Computed values

We ran PBEsol on BaRuN in P42/mmc and found that its bulk modulus is 104 GPa.

When Mg2Sn3S5 in R-3m is calculated with PBEsol, the bulk modulus is 65 GPa.

When Ba2SrPbTe3S in Pm is calculated with PBEsol, the bulk modulus is 34 GPa.

We ran r2SCAN on SrMn2NAs in Cmcm and found that its bulk modulus is 71 GPa.